Computed values

compound; method; Zn-L bond length in the reactant (L = leaving ligand, bound through H) [Å]; total Wiberg-Mayer bond order to the dissociating ligand; relaxed force constant of the cleaved bond, before cleavage [N/m]; Bader charge of the leaving ligand in the reactant [e]; vertical bond dissociation energy, electronic energy only [kJ mol⁻¹]
gas-phase reaction ZnH(NEtMe) → Zn(NEtMe) + H; PBE0-D3(BJ); 1.503; 0.64; 238; -0.33; 346
gas-phase reaction ZnHF → ZnF + H; PBE0-D3(BJ); 1.488; 0.72; 251; -0.27; 340